Formula & Case & Method & Remark & 0 K dissociation energy [eV] \\
\hline
the gas-phase dissociation GaMe2(O2CH)⁻ (rearranged) → GaMe(O2CH)⁻ + CH3 & - & ωB97M-V//ωB97X-D3(BJ) & not checked against measurements & 1.68 \\
unimolecular decomposition of the free ReH$_3$ cation to H + ReH$_2$⁺ & - & ωB97M-V//ωB97X-D3(BJ) & not checked against measurements & 2.52 \\
gas-phase dissociation tBuBr⁻ (in loosely held pieces) → CH3CBrCH3⁻ + CH3 & parent molecule: tert-butyl bromide & ωB97M-V//ωB97X-D3(BJ) & not checked against measurements & 3.63 \\
gas-phase dissociation RuCpEt(CO)⁺ → RuCpEt⁺ + CO & - & ωB97M-V//ωB97X-D3(BJ) & not checked against measurements & 1.53 \\
gas-phase dissociation ZnCl(OPh)⁺ → ZnCl + OPh⁺ & - & ωB97M-V//ωB97X-D3(BJ) & not checked against measurements & 3.47 \\
unimolecular decomposition of the free LaBr$_2$ cation to Br + LaBr⁺ & - & ωB97M-V//ωB97X-D3(BJ) & not checked against measurements & 4.20 \\
gas-phase dissociation MoCl5(SMe)⁻ → MoCl4(SMe) + Cl⁻ & - & ωB97M-V//ωB97X-D3(BJ) & not checked against measurements & 2.02 \\
the gas-phase dissociation AlMe(NMe2)2⁻ → AlMe(NMe2)⁻ + NMe2 & - & ωB97M-V//ωB97X-D3(BJ) & not checked against measurements; the ion is at best metastable & 2.58 \\
gas-phase dissociation C2F2⁺ → CF⁺ + CF & parent molecule: difluoroacetylene & ωB97M-V//ωB97X-D3(BJ) & not checked against measurements & 3.10 \\
the gas-phase dissociation PHEt⁺ (rearranged) → PH⁺ + C2H5 & - & ωB97M-V//ωB97X-D3(BJ) & not checked against measurements & 4.95 \\
the gas-phase dissociation Me-amd⁺ (rearranged) → CH3NCCH3 + NMe⁺ (rearranged) & parent molecule: the neutral radical of the N,N'-dimethylacetamidinato ligand & ωB97M-V//ωB97X-D3(BJ) & not checked against measurements & 2.83 \\
gas-phase dissociation Mo(NtBu)2H2⁺ → Mo(NtBu)H2 + NtBu⁺ (rearranged) & - & ωB97M-V//ωB97X-D3(BJ) & not checked against measurements; the double hybrid and the other functionals disagree & 2.65 \\
reaction Mo(CO)3(PH3)⁺(g) → Mo(CO)3⁺(g) + PH3(g) & - & ωB97M-V//ωB97X-D3(BJ) & not checked against measurements; far from the other functionals & 1.71 \\
AsOF⁻(g) → AsO⁻(g) + F(g) & - & ωB97M-V//ωB97X-D3(BJ) & not checked against measurements & 4.85 \\
gas-phase dissociation TeH(NEtMe)⁻ (in loosely held pieces) → TeH⁻ + NEtMe & - & ωB97M-V//ωB97X-D3(BJ) & not checked against measurements & 0.32 \\
CFBr$_2$I⁻(g) → CBr$_2$I⁻(g) + F(g) & - & ωB97M-V//ωB97X-D3(BJ) & not checked against measurements & 3.78 \\
dissociation of RhH(PF$_3$)$_4$⁺ into RhH(PF$_3$)$_3$ and PF$_3$⁺ in the gas phase & - & ωB97M-V//ωB97X-D3(BJ) & not checked against measurements & 4.40 \\
gas-phase dissociation MoMe2⁻ → MoMe⁻ + CH3 & - & ωB97M-V//ωB97X-D3(BJ) & not checked against measurements; a ground state's spin is unsure & 2.31 \\
removal of one neutral CO fragment from the free FeI$_2$(CO)⁻ ion to leave FeI$_2$⁻ & - & ωB97M-V//ωB97X-D3(BJ) & not checked against measurements & 0.75 \\
reaction FeOBr⁺(g) → FeBr(g) + O⁺(g) & - & ωB97M-V//ωB97X-D3(BJ) & not checked against measurements; the double hybrid and the other functionals disagree; a ground state's spin is unsure & 7.96 \\
InH$_2$Br⁻(g) → InH$_2$⁻(g) + Br(g) & - & ωB97M-V//ωB97X-D3(BJ) & not checked against measurements & 3.37 \\
the gas-phase dissociation Se(NH2)(NEtMe)⁻ (in loosely held pieces) → Se(NEtMe)⁻ + NH2 & - & ωB97M-V//ωB97X-D3(BJ) & not checked against measurements; the ion is at best metastable & 0.66 \\
Cl⁻ + CoCl(PH$_3$) dissociation channel of isolated CoCl$_2$(PH$_3$)⁻ & - & ωB97M-V//ωB97X-D3(BJ) & not checked against measurements & 1.96 \\
gas-phase dissociation SiMeEt⁺ → SiMe⁺ + C2H5 & - & ωB97M-V//ωB97X-D3(BJ) & not checked against measurements & 2.19 \\
gas-phase dissociation NiCpH⁺ (rearranged) → NiH⁺ + Cp & - & ωB97M-V//ωB97X-D3(BJ) & not checked against measurements; unsure, as CCSD(T) disagrees & 4.33 \\
gas-phase fragmentation of the rearranged TaClBr$_4$⁺ cation to Cl⁺ and neutral TaBr$_4$ & - & ωB97M-V//ωB97X-D3(BJ) & not checked against measurements & 7.03 \\
dissociation of V(SH)$_4$⁺ into V(SH)$_3$ and SH⁺ in the gas phase & - & ωB97M-V//ωB97X-D3(BJ) & not checked against measurements; unsure, as CCSD(T) disagrees & 4.34 \\
the gas-phase dissociation ZrCp2⁺ → ZrCp + Cp⁺ & - & ωB97M-V//ωB97X-D3(BJ) & not checked against measurements; a ground state's spin is unsure & 8.04 \\
reaction AlFBr$_2$⁺(g) → AlFBr(g) + Br⁺(g) & - & ωB97M-V//ωB97X-D3(BJ) & not checked against measurements & 5.17 \\
gas-phase dissociation WF5(NHMe)⁻ → WF4(NHMe)⁻ + F & - & ωB97M-V//ωB97X-D3(BJ) & not checked against measurements & 5.48 \\
the gas-phase dissociation CH2=NH⁺ → HCNH⁺ + H & parent molecule: methanimine & ωB97M-V//ωB97X-D3(BJ) & not checked against measurements & 1.27 \\
unimolecular decomposition of the free FeBr(CO) cation to Br + Fe(CO)⁺ & - & ωB97M-V//ωB97X-D3(BJ) & not checked against measurements; unsure, as CCSD(T) disagrees & 2.64 \\